SiH2I2 adsorbed on bare hexagonal La2O3(0001), coverage 0.83 per nm², reacted: split into SiH2I (on La and O) and I (on La), 1 I-Si bond opened | rev-vdW-DF2//r²SCAN+rVV10 (remark: not checked against measurements; other products may be lower) | adsorption energy with surface reaction, referenced to the gas-phase molecule (exothermic negative): -2.39 eV